Simulation summary

Within DFT (r2SCAN), NiCo$_2$ [I4$_1$/amd] is found to have a partial DOS of Co 3d states at E$_F$ per eV and Co atom of 0.71 and a partial DOS of Ni 3d states at E$_F$ per eV and Ni atom of 0.54.
Within DFT (r2SCAN), LaMg3 [Fm-3m] is found to have a partial DOS of La 5d states at E$_F$ per eV and La atom of 1.02 and a partial DOS of La 4f states at E$_F$ per eV and La atom of 0.12.